Computed values

crystal & symmetry & system & method & remark & result \\
\hline
alpha-cristobalite germanium oxide & P4$_1$2$_1$2 & (101) slab, slab thickness = 12.3 Å & DFT-HSE06 & - & average nearest-neighbor distance 1.755 Å; film thickness measured between the outermost atomic centers 9.049 Å; shortest interatomic distance 1.724 Å \\
BaLaF5 & C2/c & - & DFT-r2SCAN & - & computed maximum bandgap in the neighbourhood of the Fermi energy 7.488 eV; computed highest occupied to lowest unoccupied eigenvalue gap 7.488 eV \\
Cu$_2$HgSiS$_2$Te$_2$ & C2 & - & DFT-PBEsol & - & computed highest occupied to lowest unoccupied eigenvalue gap 0.138 eV \\
Ta3NbP4 & Pmm2 & neutral P vacancy (site 2 of 4), 32-atom cell & DFT-PBEsol & - & DOS near E$_F$ (about ±0.4 eV) 0.302 states/eV per atom \\
Ru2SnPb3 & Fmm2 & - & r2SCAN+rVV10 & - & cell volume per atom 21 Å3/atom \\
Ru$_2$Rh$_2$NiAl$_5$ & - & (110)-oriented slab, ~8 Å thick, outermost Ru replaced by Cu & DFT-r2SCAN & - & computed energy gap 0.0 eV \\
ordered CdS$_{0.4}$Te$_{0.6}$ & Imm2 & (100) slab, slab thickness = 4.4 Å & DFT-HSE06 & - & ionization energy 6.2 eV \\
SrIrGaO$_6$ & P312 & (11$\bar{2}$0) slab, slab thickness = 5.1 Å & DFT-r2SCAN & - & average nearest-neighbor distance 1.860 Å; film thickness measured between the outermost atomic centers 6.321 Å; shortest interatomic distance 1.677 Å \\
ZrHf$_2$Se & Cmcm & - & DFT (LDA) & - & DOS near E$_F$ (about ±0.4 eV) 0.648 states/eV per atom \\
Ge4Si & Cm & Sn substituting for Si (site 2 of 2), 1 in 6 & PET-MAD-S 1.6+D3(BJ) (machine-learned potential) & - & substitution energy 0.3 eV \\
ordered AlP$_{0.6}$As$_{0.4}$ & C2 & (100) slab, slab thickness = 17.6 Å & DFT-HSE06 & - & electron affinity 4.5 eV \\
VNCl$_4$ & P$\bar{1}$ & neutral chlorine antisite on the nitrogen site, supercell of 36 atoms & r2SCAN+D3(BJ) & - & net μ$_{spin}$ per cell 2 μB; largest local magnetic moment (spin contribution) 1.749 μB \\
NbCu2 & P6/mmm & (11-20) surface, 4.2 Å film & HSE12s+SOC & doubtful: it includes the strain energy of another functional's geometry & surface energy σ 1.9 J/m2 \\
antiperovskite MgCo$_3$C & Pm$\bar{3}$m & - & DFT-r2SCAN & doubtful: the cells may be in different spin or electronic states, so their differences needn't come from the stated change & DOS near E$_F$ (about ±0.4 eV) 0.599 states/eV per atom; spin polarization near the Fermi level 2.65 %; largest local magnetic moment (spin contribution) 0.639 μB \\
AgFeI$_4$ & I$\bar{4}$ & neutral missing silver atom, supercell of 30 atoms & DFT-PBEsol & not the ground state & average outward relaxation of the first-neighbor shell around the defect -0.136 Å; max. displacement of host atoms 0.174 Å \\
VMo2TaS8 & Pmm2 & Cr substituting for Mo (site 2 of 2), 1 in 4 & HISS & - & net μ$_{spin}$ per cell 3.903 μB; largest local magnetic moment (spin contribution) 2.712 μB \\
Hf$_3$Al$_2$ & - & (100)-oriented slab, film thickness ~11 Å & DFT-r2SCAN & - & DOS near E$_F$ (about ±0.2 eV) 0.984 states/eV per atom \\
PdNi$_2$Si$_3$ & P4mm & antimony substitutional on silicon (site 1 of 6), sublattice concentration 1/24 & DFT-PBEsol & - & substitution energy 2.0 eV \\
Al$_5$Ga$_3$Sb$_4$As$_4$ & Cm & - & DFT-r2SCAN & - & cell volume per atom 27 Å3/atom \\
Ti$_6$O$_7$ & C2/m & - & GFN1-xTB (tight binding) & - & DOS near E$_F$ (about ±0.4 eV) 1.270 states/eV per atom \\
CaPt$_4$Ge$_2$ & P4$_2$/mnm & (001) slab, slab thickness = 3.9 Å & DFT-HSE06 & - & DOS near E$_F$ (about ±0.2 eV) 0.412 states/eV per atom \\
ordered In$_{0.875}$Ga$_{0.125}$Sb & Pmm2 & neutral missing antimony atom (site 2 of 6), relative to the pure elements, supercell of 32 atoms & DFT-r2SCAN & doubtful & formation enthalpy 2.5 eV \\
Fe8Co5Ni3 & P4mm & - & PBEsol+SOC & - & DOS near E$_F$ (about ±0.4 eV) 1.102 states/eV per atom; largest local magnetic moment (spin contribution) 2.770 μB; maximum absolute local orbital moment 0.071 μB \\
Nb$_2$MnSi$_2$ & P4/mbm & (100) slab, slab thickness = 12.6 Å & BEEF-vdW & not the ground state & total magnetic moment per atom 0.6 μB per atom \\
Pt4S5Te3 & Pm & sheet, 2 layers & r2SCAN+D3(BJ) & - & cleavage energy 0.6 J/m2 \\
MgIrRhAl & F-43m & neutral Al vacancy, 32-atom cell, from the pure elements & DFT-HSE06 & doubtful: it includes the strain energy of another functional's geometry & formation enthalpy 6.0 eV \\
PdAg$_2$ & Pnma & (100) slab, slab thickness = 11.5 Å & DFT-HSE06 & - & computed energy gap 0.0 eV \\
perovskite lanthanum lutetium oxide & - & strontium substitutional on lanthanum, sublattice concentration 1/8 & PET-OMat-S (machine-learned potential) & - & substitution energy 2.6 eV \\
Hf$_3$Ti$_3$Ge$_2$Si & P31m & neutral missing titanium atom, relative to the pure elements, supercell of 27 atoms & PET-OMat-S (machine-learned potential) & - & formation enthalpy 2.6 eV \\
ordered Cd$_{0.6}$Zn$_{0.4}$Te & I$\bar{4}$m2 & - & bond-order (force field) & - & C$_{44}$ 25.86 GPa; Hill-averaged Poisson ratio 0.306; longitudinal sound speed in the polycrystalline material 3.470 km s⁻¹; aggregate shear-wave velocity V$_S$ 1.836 km s⁻¹; θ$_D$ from elastic constants 193.9 K \\
MgSnP & R$\bar{3}$m & (0001) slab, slab thickness = 9.1 Å & DFT-HSE06 & - & ionization energy 3.4 eV \\
In$_4$NAs$_2$Bi & Cm & - & DFT-PBEsol & - & cell volume per atom 27 Å3/atom \\